fcc Cu Σ5(310)[001] STGB (Ti on a host site at the boundary) (GB area per Ti atom 0.20 nm², pulled perpendicular to the GB at 0 K with Poisson contraction suppressed, GBs spaced 12 Å apart in a 40-site bicrystal of minimum transverse size 3.6 Å) was studied in RPBE (remark: not checked against measurements), where its ideal tensile strength change Δσ_max/σ_max(clean GB) equals 30.7 %.
fcc Ir Σ5(310)[001] STGB (Th on a host site at the boundary) (GB area per Th atom 0.23 nm², pulled perpendicular to the GB at 0 K with Poisson contraction suppressed, GBs spaced 14 Å apart in a 44-site bicrystal of minimum transverse size 3.9 Å) was studied in RPBE (remark: not checked against measurements), where its ideal tensile strength change Δσ_max/σ_max(clean GB) equals -21.8 %.
Pb replacing Au at the Σ7 (321)[-111] symmetrical tilt grain boundary in face-centred cubic Au (GB area per Pb atom 0.32 nm², pulled perpendicular to the GB at 0 K with Poisson contraction suppressed, GBs spaced 12 Å apart in a 44-site bicrystal of minimum transverse size 5.1 Å) was studied in PBEsol (remark: not checked against measurements; the boundary with Pb gave way in part first, so it may depend much on the loading steps), where its ideal tensile strength change Δσ_max/σ_max(clean GB) equals -23.2 %.
Within RPBE, a Σ9 (221)[1-10] symmetric tilt grain boundary in face-centred cubic Al with Hg replacing Al at the boundary (GB area per Hg atom 0.48 nm², pulled perpendicular to the GB at 0 K with Poisson contraction suppressed, GBs spaced 14 Å apart in a 80-site bicrystal of minimum transverse size 5.6 Å) (remark: not checked against measurements; the clean boundary rearranged before its highest stress) is found to have an ideal tensile strength change Δσ_max/σ_max(clean GB) of -21.1 %.